Compound; Space group; Theory; Result
Zr5Cu4Zn; P4/mmm; r2SCAN meta-GGA; "maximum ρλ over the transport axes 27.4 ×10⁻¹⁶ Ω m²; transport spin polarization Pt -23 %"
Ba2LaIrO6; P42/m; HSE06 hybrid DFT; computed VBM–CBM gap 1.56 eV
MgCd2MnTe4; Pmm2; r2SCAN+rVV10 shifted to the HSE06 gap; "a-axis refractive index at 589 nm 2.80; refractive index n along [010] at λ = 589 nm 2.79; refractive index along the c axis at 589 nm 2.80"
K2Pb2Ti2O7; P-3; r2SCAN shifted to the HSE06 gap+SOC; "ordinary refractive index at 589 nm 2.04; refractive index along the c axis at 589 nm 1.92"